r2SCAN and r2SCAN+rVV10 run on Cl5Cs2Tl in Pnma (remark: has imaginary modes) finished: highest polar longitudinal frequency = 279 cm-1
HSE06+SOC run on AlH6La in R-3m, hole-type charge carriers finished: Seebeck coefficient at 600 K (doping 1e+18 per cm³) = 686 μV/K, Seebeck coefficient at 600 K (doping 1e+19 per cm³) = 488 μV/K, Seebeck coefficient at 600 K (doping 1e+20 per cm³) = 293 μV/K, Seebeck coefficient at 600 K (doping 1e+21 per cm³) = 124 μV/K